Simulation summary

An O atom (neighbours Ga at 1.84 Å (which has 4 O), Ga at 1.85 Å (4 O), In at 2.21 Å (6 O)) in a-InGaZnO4 (non-defective cell, melt-quench realization 8) was studied in HSE06 ΔSCF on r²SCAN geometries (remark: not checked against measurements; a learned potential made the glass), where its core-level O 1s binding-energy shift (relative to its element's mean in the defect-free film) equals 0.46 eV.